formula, space group, method, remark, bulk modulus [GPa], experimental value
Hf2Mo, P-3m1, DFT-PBEsol, -, 146, -
MnPdNi2, P4/mmm, DFT-HSE06, doubtful: it relaxed to a cell whose proportions differ from the given one's by over 8%, 128, -
Hf4Cr, I4/m, DFT-HSE06, -, 112, -
RhAl3S6, R-3, PET-OMat-S (machine-learned potential), -, 85, -
TaWCo4, Cmmm, EAM (force field), doubtful: it relaxed to a cell whose proportions differ from the given one's by over 8%, 189, -
Au2GeSe3, Cc, MACE-MPA-0 (machine-learned potential), -, 22, -
stannite Cu2HgGeTe4, I-42m, DFT-PBEsol, -, 54, -
Al4AsSb3, Amm2, PET-MAD-S 1.6 (machine-learned potential), -, 54, -
2H-Au, -, DFT-PBEsol, -, 173, "Au (fcc, Fm-3m): bulk modulus = 173 GPa"
Mg3PBr3, Pm-3m, PET-OMAD-S (machine-learned potential), -, 51, -
BaCaY4O8, F-43m, BEEF-vdW, -, 103, -
Zn6S3Se2Te, R3m, PET-OMat-S (machine-learned potential), -, 58, -